Within r2SCAN+rVV10, the etch step *NbF + *F → NbF2(g) (the Nb is an adatom, and takes F from the terrace) on Nb(110) with 0.8 F/nm² on the terrace (simulation cell with a 1.23 nm² cross-section parallel to the surface) is found to have a Nb-F distance at the transition state (a bond that the reaction forms) of 2.67 Å, a Nb-F distance at the transition state (a bond that the reaction breaks, shorter of two) of 2.70 Å, a Nb-F distance at the transition state (a bond that the reaction breaks, longer of two) of 4.14 Å and a lower bound on the transition state's imaginary frequency of 146 cm-1.